Simulation summary

We ran DD-RSH-CAM on phosphorus on the zirconium site in ordered Hf0.5Zr0.5O2 in P2_1 (atomically ordered alloy) and found that its nearest-neighbour P–O distance, charge state +1 is 1.54 Å, its distance of the P atom from the lattice site, charge +1 is 0.26 Å, its nearest-neighbour P–O distance, charge state -1 is 1.63 Å and its distance of the P atom from the lattice site, charge -1 is 0.62 Å.